Simulation summary

Li substituting for Hg (site 2 of 2) in MgHgCdTe3 [P3m1] (1 in 6) was studied in PBEsol (remark: doubtful), where its total spin magnetic moment of the cell equals 0.108 Bohr magnetons and its maximum local spin moment equals 0.016 Bohr magnetons.

Within PET-OMat-S (machine-learned potential), SrCaAg6 intermetallic [Pmm2, #25] is found to have a shear modulus (VRH average) of 15.48 GPa, a modulus of elasticity (Hill average) of 40.64 GPa, a Poisson's ratio (Voigt–Reuss–Hill average) of 0.313, a longitudinal acoustic velocity (polycrystalline average) of 2.877 km/s, a transverse acoustic velocity vT in polycrystalline form of 1.500 km/s and a θD from elastic constants of 174.7 K.

Mn5Fe2Ni3 intermetallic [P4/mmm, #123] was studied in AM05, where its electronic DOS in a window of about ±0.2 eV centered on the Fermi energy equals 1.021 states/eV per atom, its spin polarization ratio near the Fermi energy equals 17.92 % and its maximum local spin moment equals 3.309 Bohr magnetons.

Within HSE06, neutral Sc on the Co site in ScCoNiGa intermetallic [F-43m, #216] (32-atom host supercell, chemical potentials taken from the elemental phases) (remark: doubtful: it includes the strain energy of another functional's geometry) is found to have a ΔEf of 1.31 eV.

Within rev-vdW-DF2, the cadmium lead sulfide CdPb3S4 [Pm-3m, #221] (remark: doubtful: the cell and its end members may not have kept one structure) is found to have an energy of mixing ΔE_mix (reference states: PbS and CdS, both in space group Fm-3m) of 47.40 meV per atom.

Within r2SCAN, a neutral missing W atom in Ti5WRu4 intermetallic [P4/mmm, #123] (40-atom host supercell, chemical potentials taken from the elemental phases) is found to have a ΔEf of 1.93 eV.

The (11-20) surface of Co2Ag2Cu [R3m] (5.3 Å film) was studied in PBEsol, where its computed Eg equals 0.00 eV.

An O-on-C substitution in niobium gallium carbide MAX phase (substituted fraction x = 1/8) was studied in r2SCAN, where its electronic DOS in a window of about ±0.4 eV centered on the Fermi energy equals 0.419 states/eV per atom.

Within LDA, the (10-10) surface of Y3ZnAl2 [P-3m1] (4.4 Å film) is found to have a work function of 3.43 eV.

Within r2SCAN, La3Fe2Sb3O14 [R-3m, #166] is found to have a formation energy per atom of -2.42 eV atom⁻¹.

The (001) surface of Ca2LaSbO6 [P21/c] (8.2 Å film) was studied in PBEsol+D3 (remark: doubtful: the cells may differ in a second way, such as a distortion that only some of them made, so their differences needn't come from the stated change), where its VBM depth below vacuum equals 4.38 eV.

Within r2SCAN, a Ge-on-Sb substitution in Y2Sc2CSb2 [I4/mmm, #139] (substituted fraction x = 1/10) is found to have an energy of substitution of 0.36 eV.

A neutral Au vacancy (next to 8 Au and 6 Mg) in Mg2Au4Sn [C2/m] (42-atom cell, from the pure elements) was studied in r2SCAN (remark: doubtful), where its ΔEf equals 0.44 eV.

Within r2SCAN+rVV10, a Pb-on-Ga substitution (site 2 of 4) in In2Ga4P5As [P3m1, #156] (substituted fraction x = 1/16) is found to have an energy of substitution of 2.04 eV.

Within PBEsol, a neutral missing Fe atom in iron nickel tin oxide FeNiSnO4 [Imma, #74] (28-atom host supercell, chemical potentials taken from the elemental phases) is found to have a ΔEf of 0.11 eV.

Within r2SCAN, the (100) surface of Ca2AsH [P4/nmm] (4.4 Å film) is found to have a computed lowest direct band-gap energy E_dir of 2.291 eV.

Within HSE06, a Li-on-Hg substitution in magnesium cadmium mercury sulfide Mg3Cd2HgS6 [P3m1, #156] (substituted fraction x = 1/4) (remark: doubtful: it includes the strain energy of another functional's geometry) is found to have an energy of substitution of -0.51 eV.

Within LDA, YAgOSe [R-3m, #166] is found to have a CBM effective mass of 0.28 m_e.

A (100)-oriented surface of indium gallium aluminum antimonide In2Ga2AlSb5 [I-4m2, #119] (8.9 Å thin film) was studied in HSE06, where its electron affinity equals 3.78 eV.

Within LDA, S substituting for Br (site 1 of 2) in Na2PbMnBr6 [R3] (1 in 18) is found to have a total spin magnetic moment of the cell of 14 Bohr magnetons and a maximum local spin moment of 4.764 Bohr magnetons.

Within HSE06, Zn substituting for Au (14-fold site) in Mg4Au3As [R-3m] (1 in 12) is found to have an electronic DOS in a window of about ±0.4 eV centered on the Fermi energy of 0.242 states/eV per atom.

Hf6C3O2 [C2/m, #12] was studied in MACE-MPA-0 (machine-learned potential), where its B0 equals 206 GPa.

A (100)-oriented surface of tantalum tungsten nitride TaWN [P4/nmm, #129] (6.1 Å thin film) was studied in r2SCAN+SOC, where its work function equals 3.86 eV.

A sheet of TaMoSe4 [Pmma] (1 layer) was studied in rVV10, where its work function equals 5.53 eV.